DFT results

r²SCAN shifted to the HSE06 gap run on SrGe₂F₆ in C2/c, no. 15 finished: onset of direct absorption at 1 per μm = 5.42 eV, computed onset above band gap = 0.08 eV, onset of direct absorption at 10 per μm = 5.53 eV, direct absorption at 589 nm = 0.00 per μm, efficiency of an ideal solar cell 0.5 μm thick by direct absorption = 0.0 %
r²SCAN shifted to the HSE06 gap run on francium copper aluminum fluoride FrCuAlF₆ in Imma, no. 74 finished: onset of direct absorption at 1 per μm = 5.40 eV, computed onset above band gap = 0.75 eV, onset of direct absorption at 10 per μm = 6.28 eV, direct absorption at 589 nm = 0.00 per μm, efficiency of an ideal solar cell 0.5 μm thick by direct absorption = 0.0 %
r²SCAN+rVV10 shifted to the HSE06 gap run on BeSeO₄·4H₂O in Cmce, no. 64 finished: onset of direct absorption at 1 per μm = 7.13 eV, computed onset above band gap = 0.79 eV, onset of direct absorption at 10 per μm = 7.70 eV, direct absorption at 589 nm = 0.00 per μm, efficiency of an ideal solar cell 0.5 μm thick by direct absorption = 0.0 %
r²SCAN+U+rVV10 shifted to the HSE06 gap run on manganese molybdenum oxide MnMo₂O₈ in P1̄, no. 2 finished: onset of direct absorption at 1 per μm = 3.61 eV, computed onset above band gap = 0.27 eV, onset of direct absorption at 10 per μm = 3.83 eV, direct absorption at 589 nm = 0.00 per μm, efficiency of an ideal solar cell 0.5 μm thick by direct absorption = 1.0 %
r²SCAN+U shifted to the HSE06 gap run on CrSiF₆ in P1̄, no. 2 finished: onset of direct absorption at 1 per μm = 4.20 eV, computed onset above band gap = 0.04 eV, onset of direct absorption at 10 per μm = 9.35 eV, direct absorption at 589 nm = 0.00 per μm, efficiency of an ideal solar cell 0.5 μm thick by direct absorption = 0.0 %
r²SCAN shifted to the HSE06 gap run on scandium vanadium oxide Sc₃VO₇ in C222₁, no. 20 finished: onset of direct absorption at 1 per μm = 3.13 eV, computed onset above band gap = 0.23 eV, onset of direct absorption at 10 per μm = 3.44 eV, direct absorption at 589 nm = 0.00 per μm, efficiency of an ideal solar cell 0.5 μm thick by direct absorption = 3.3 %
r²SCAN shifted to the HSE06 gap run on cesium rubidium uranium oxide CsRbUO₄ in I4mm, no. 107 finished: onset of direct absorption at 1 per μm = 4.61 eV, computed onset above band gap = 0.89 eV, onset of direct absorption at 10 per μm = 4.65 eV, direct absorption at 589 nm = 0.00 per μm, efficiency of an ideal solar cell 0.5 μm thick by direct absorption = 0.0 %
r²SCAN shifted to the HSE06 gap + SOC run on potassium thallium lead chloride KTlPb₂Cl₆ in R3, no. 146 finished: onset of direct absorption at 1 per μm = 3.04 eV, computed onset above band gap = 0.01 eV, onset of direct absorption at 10 per μm = 3.71 eV, direct absorption at 589 nm = 0.00 per μm, efficiency of an ideal solar cell 0.5 μm thick by direct absorption = 3.9 %